{"compound": "Y6O", "space_group": "P-31m", "method": "SevenNet-l3i5 (machine-learned potential)", "Voigt–Reuss–Hill shear modulus [GPa]": 7.82, "Hill Young's modulus E_H [GPa]": 21.89, "second-order elastic constant C11 [GPa]": 59.95, "second-order elastic constant C12 [GPa]": 22.51, "second-order elastic constant C13 [GPa]": 27.26, "second-order elastic constant C33 [GPa]": 52.03}
{"compound": "CsInS2", "space_group": "R-3m", "method": "PET-MAD-S 1.6 (machine-learned potential)", "Voigt–Reuss–Hill shear modulus [GPa]": 20.71, "Hill Young's modulus E_H [GPa]": 54.18, "second-order elastic constant C11 [GPa]": 73.08, "second-order elastic constant C12 [GPa]": 39.63, "second-order elastic constant C13 [GPa]": 25.82, "second-order elastic constant C33 [GPa]": 95.46}
{"compound": "Sc2InAl2N5", "space_group": "R3m", "method": "SevenNet-0+D3(BJ) (machine-learned potential)", "Voigt–Reuss–Hill shear modulus [GPa]": 104.7, "Hill Young's modulus E_H [GPa]": 271.8, "second-order elastic constant C11 [GPa]": 353.4, "second-order elastic constant C12 [GPa]": 178.8, "second-order elastic constant C13 [GPa]": 127.1, "second-order elastic constant C33 [GPa]": 440.0}
{"compound": "RbBaSb", "space_group": "P63/mmc", "method": "PBEsol", "Voigt–Reuss–Hill shear modulus [GPa]": 9.98, "Hill Young's modulus E_H [GPa]": 26.00, "second-order elastic constant C11 [GPa]": 43.04, "second-order elastic constant C12 [GPa]": 32.22, "second-order elastic constant C13 [GPa]": 5.43, "second-order elastic constant C33 [GPa]": 35.46}
{"compound": "Fe2Pd5Pt", "space_group": "I4/mmm", "method": "SevenNet-l3i5 (machine-learned potential)", "Voigt–Reuss–Hill shear modulus [GPa]": 75.14, "Hill Young's modulus E_H [GPa]": 199.4, "largest normal-mode wavenumber at the simulation cell's Brillouin-zone center [cm^-1]": 230.6, "enthalpy of mixing ΔH_mix from the Pm-3m end members FePt3 and FePd3 [meV per atom]": -3.268, "Poisson's ratio (Hill)": 0.327, "polycrystalline longitudinal elastic wave velocity v_l [km/s]": 4.984}
{"compound": "LaYRhNi", "space_group": "Amm2", "method": "PET-OMat-S (machine-learned potential)", "Voigt–Reuss–Hill shear modulus [GPa]": 20.08, "Hill Young's modulus E_H [GPa]": 55.23, "Poisson's ratio (Hill)": 0.375, "polycrystalline longitudinal elastic wave velocity v_l [km/s]": 3.701, "transverse sound velocity v_t of the polycrystalline aggregate [km/s]": 1.654, "elastic-constant Debye temperature T_D [K]": 198.2}
{"compound": "Na2CaPbCl6", "space_group": "R3", "method": "PBEsol", "Voigt–Reuss–Hill shear modulus [GPa]": 9.00, "Hill Young's modulus E_H [GPa]": 24.09, "second-order elastic constant C11 [GPa]": 36.58, "second-order elastic constant C12 [GPa]": 20.42, "second-order elastic constant C13 [GPa]": 19.52, "second-order elastic constant C33 [GPa]": 31.79}
{"compound": "Zn2Cd2STe3", "space_group": "C2", "method": "Stillinger-Weber (force field)", "Voigt–Reuss–Hill shear modulus [GPa]": 24.68, "Hill Young's modulus E_H [GPa]": 64.73, "largest normal-mode wavenumber at the simulation cell's Brillouin-zone center [cm^-1]": 411.2, "enthalpy of mixing ΔH_mix from the I-42m end members Zn4STe3 and Cd4STe3 [meV per atom]": 7.809, "Poisson's ratio (Hill)": 0.311, "polycrystalline longitudinal elastic wave velocity v_l [km/s]": 4.015}
{"compound": "Nb5MoC3N3", "space_group": "P3m1", "method": "PET-OMAD-S (machine-learned potential)", "Voigt–Reuss–Hill shear modulus [GPa]": 163.9, "Hill Young's modulus E_H [GPa]": 416.4, "second-order elastic constant C11 [GPa]": 527.2, "second-order elastic constant C12 [GPa]": 201.3, "second-order elastic constant C13 [GPa]": 173.6, "second-order elastic constant C33 [GPa]": 571.1}
{"compound": "BaPdZnAl", "space_group": "R3m", "method": "PET-OMat-S (machine-learned potential)", "Voigt–Reuss–Hill shear modulus [GPa]": 15.79, "Hill Young's modulus E_H [GPa]": 42.64, "second-order elastic constant C11 [GPa]": 98.78, "second-order elastic constant C12 [GPa]": 47.60, "second-order elastic constant C13 [GPa]": 22.18, "second-order elastic constant C33 [GPa]": 64.82}
{"compound": "RhCuAl2", "space_group": "P63mc", "method": "MACE-MPA-0 (machine-learned potential)", "Voigt–Reuss–Hill shear modulus [GPa]": 57.14, "Hill Young's modulus E_H [GPa]": 151.0, "second-order elastic constant C11 [GPa]": 248.7, "second-order elastic constant C12 [GPa]": 97.89, "second-order elastic constant C13 [GPa]": 88.64, "second-order elastic constant C33 [GPa]": 221.2}
{"compound": "Y6Pd2LiHg3", "space_group": "I4mm", "method": "MACE-MPA-0 (machine-learned potential)", "Voigt–Reuss–Hill shear modulus [GPa]": 26.61, "Hill Young's modulus E_H [GPa]": 69.91, "second-order elastic constant C11 [GPa]": 101.5, "second-order elastic constant C12 [GPa]": 35.54, "second-order elastic constant C13 [GPa]": 49.95, "second-order elastic constant C33 [GPa]": 89.15}
{"compound": "Cs2SnH6", "space_group": "P-3m1", "method": "PBEsol", "Voigt–Reuss–Hill shear modulus [GPa]": 11.08, "Hill Young's modulus E_H [GPa]": 27.31, "second-order elastic constant C11 [GPa]": 38.91, "second-order elastic constant C12 [GPa]": 12.13, "second-order elastic constant C13 [GPa]": 9.23}
{"compound": "InGeSb", "space_group": "P63mc", "method": "PET-MAD-S 1.6 (machine-learned potential)", "Voigt–Reuss–Hill shear modulus [GPa]": 17.67, "Hill Young's modulus E_H [GPa]": 44.57, "second-order elastic constant C11 [GPa]": 58.37, "second-order elastic constant C12 [GPa]": 22.36, "second-order elastic constant C13 [GPa]": 22.77, "second-order elastic constant C33 [GPa]": 35.66}
{"compound": "BiTeS2", "space_group": "C2", "method": "PET-OMat-S+D3(BJ) (machine-learned potential)", "Voigt–Reuss–Hill shear modulus [GPa]": 9.52, "Hill Young's modulus E_H [GPa]": 24.70, "Poisson's ratio (Hill)": 0.296}
{"compound": "TiVSn2O8", "space_group": "Immm", "method": "PBE0", "Voigt–Reuss–Hill shear modulus [GPa]": 117.8, "Hill Young's modulus E_H [GPa]": 303.3, "largest normal-mode wavenumber at the simulation cell's Brillouin-zone center [cm^-1]": 810.5, "highest spin moment of any atom [μ_B]": 0.872, "Poisson's ratio (Hill)": 0.287, "polycrystalline longitudinal elastic wave velocity v_l [km/s]": 8.209}
{"compound": "CdHgZn2Se4", "space_group": "P-42m", "method": "PET-OMat-S+D3(BJ) (machine-learned potential)", "Voigt–Reuss–Hill shear modulus [GPa]": 19.54, "Hill Young's modulus E_H [GPa]": 52.40, "second-order elastic constant C11 [GPa]": 68.87, "second-order elastic constant C12 [GPa]": 46.45, "second-order elastic constant C13 [GPa]": 47.64, "second-order elastic constant C33 [GPa]": 72.93}
{"compound": "NaGeAs", "space_group": "R3m", "method": "PBEsol", "Voigt–Reuss–Hill shear modulus [GPa]": 23.13, "Hill Young's modulus E_H [GPa]": 57.45, "second-order elastic constant C11 [GPa]": 91.61, "second-order elastic constant C12 [GPa]": 20.57, "second-order elastic constant C13 [GPa]": 16.53}
{"compound": "BaSrScSbO6", "space_group": "F-43m", "method": "PBEsol", "Voigt–Reuss–Hill shear modulus [GPa]": 97.27, "Hill Young's modulus E_H [GPa]": 240.9, "largest normal-mode wavenumber at the simulation cell's Brillouin-zone center [cm^-1]": 772.8, "Poisson's ratio (Hill)": 0.238, "polycrystalline longitudinal elastic wave velocity v_l [km/s]": 6.839, "transverse sound velocity v_t of the polycrystalline aggregate [km/s]": 4.009}
{"compound": "Na2YScTe4", "space_group": "P2/m", "method": "PET-MAD-S 1.6+D3(BJ) (machine-learned potential)", "Voigt–Reuss–Hill shear modulus [GPa]": 21.86, "Hill Young's modulus E_H [GPa]": 54.28, "largest normal-mode wavenumber at the simulation cell's Brillouin-zone center [cm^-1]": 234.6, "Poisson's ratio (Hill)": 0.242, "polycrystalline longitudinal elastic wave velocity v_l [km/s]": 3.626, "transverse sound velocity v_t of the polycrystalline aggregate [km/s]": 2.116}
{"compound": "CaAuAl", "space_group": "P-62m", "method": "PET-MAD-S 1.6 (machine-learned potential)", "Voigt–Reuss–Hill shear modulus [GPa]": 31.91, "Hill Young's modulus E_H [GPa]": 82.04, "second-order elastic constant C11 [GPa]": 91.80, "second-order elastic constant C12 [GPa]": 36.86, "second-order elastic constant C13 [GPa]": 53.44, "second-order elastic constant C33 [GPa]": 112.5}
{"compound": "LiTlRuH6", "space_group": "P312", "method": "PET-OMat-S (machine-learned potential)", "Voigt–Reuss–Hill shear modulus [GPa]": 10.55, "Hill Young's modulus E_H [GPa]": 28.75, "second-order elastic constant C11 [GPa]": 93.01, "second-order elastic constant C12 [GPa]": 51.41, "second-order elastic constant C13 [GPa]": 9.25, "second-order elastic constant C33 [GPa]": 38.57}
{"compound": "Mg2WRh3", "space_group": "P4/mmm", "method": "MACE-MPA-0 (machine-learned potential)", "Voigt–Reuss–Hill shear modulus [GPa]": 76.00, "Hill Young's modulus E_H [GPa]": 193.2, "second-order elastic constant C11 [GPa]": 296.5, "second-order elastic constant C12 [GPa]": 82.77, "second-order elastic constant C13 [GPa]": 104.2, "second-order elastic constant C33 [GPa]": 150.3}
{"compound": "Sc3Y2Al2N7", "space_group": "R-3m", "method": "PBEsol", "Voigt–Reuss–Hill shear modulus [GPa]": 129.3, "Hill Young's modulus E_H [GPa]": 320.4, "second-order elastic constant C11 [GPa]": 381.2, "second-order elastic constant C12 [GPa]": 127.4, "second-order elastic constant C13 [GPa]": 97.92, "second-order elastic constant C33 [GPa]": 431.1}
{"compound": "Na3VO4", "space_group": "P-43m", "method": "PBEsol", "Voigt–Reuss–Hill shear modulus [GPa]": 20.03, "Hill Young's modulus E_H [GPa]": 53.23, "second-order elastic constant C11 [GPa]": 75.80, "second-order elastic constant C12 [GPa]": 39.72, "second-order elastic constant C44 [GPa]": 21.48}
{"compound": "ordered CaSe0.5Te0.5", "space_group": "P-6m2", "method": "PBEsol", "Voigt–Reuss–Hill shear modulus [GPa]": 8.53, "Hill Young's modulus E_H [GPa]": 23.65, "Poisson's ratio (Hill)": 0.386}
{"compound": "HgSnSe", "space_group": "P3m1", "method": "r2SCAN", "Voigt–Reuss–Hill shear modulus [GPa]": 8.24, "Hill Young's modulus E_H [GPa]": 22.14, "second-order elastic constant C11 [GPa]": 52.41, "second-order elastic constant C12 [GPa]": 26.24, "second-order elastic constant C13 [GPa]": 17.27}
{"compound": "MgB2Se4", "space_group": "I4/m", "method": "PET-OMat-S+D3(BJ) (machine-learned potential)", "Voigt–Reuss–Hill shear modulus [GPa]": 21.88, "Hill Young's modulus E_H [GPa]": 53.85, "second-order elastic constant C11 [GPa]": 48.63, "second-order elastic constant C12 [GPa]": 23.52, "second-order elastic constant C13 [GPa]": 8.05, "second-order elastic constant C33 [GPa]": 142.3}
{"compound": "Ag4Li2InGa", "space_group": "P4/mmm", "method": "PET-OMat-S (machine-learned potential)", "Voigt–Reuss–Hill shear modulus [GPa]": 24.55, "Hill Young's modulus E_H [GPa]": 64.93, "Poisson's ratio (Hill)": 0.323, "polycrystalline longitudinal elastic wave velocity v_l [km/s]": 3.523, "transverse sound velocity v_t of the polycrystalline aggregate [km/s]": 1.804, "elastic-constant Debye temperature T_D [K]": 232.5}
{"compound": "Zr3TaC2N2", "space_group": "R-3m", "method": "PET-OMat-S (machine-learned potential)", "Voigt–Reuss–Hill shear modulus [GPa]": 154.7, "Hill Young's modulus E_H [GPa]": 384.2, "second-order elastic constant C11 [GPa]": 445.3, "second-order elastic constant C12 [GPa]": 134.6, "second-order elastic constant C13 [GPa]": 162.1, "second-order elastic constant C33 [GPa]": 421.9}
{"compound": "CuPt4", "space_group": "I4/m", "method": "EAM (force field)", "Voigt–Reuss–Hill shear modulus [GPa]": 73.70, "Hill Young's modulus E_H [GPa]": 202.8, "second-order elastic constant C11 [GPa]": 353.2, "second-order elastic constant C12 [GPa]": 221.9, "second-order elastic constant C13 [GPa]": 240.2, "second-order elastic constant C33 [GPa]": 342.6}
{"compound": "Ba3HfSn2O9", "space_group": "P-3m1", "method": "SevenNet-l3i5 (machine-learned potential)", "Voigt–Reuss–Hill shear modulus [GPa]": 92.21, "Hill Young's modulus E_H [GPa]": 228.8, "second-order elastic constant C11 [GPa]": 268.9, "second-order elastic constant C12 [GPa]": 85.30, "second-order elastic constant C13 [GPa]": 86.58, "second-order elastic constant C33 [GPa]": 268.9}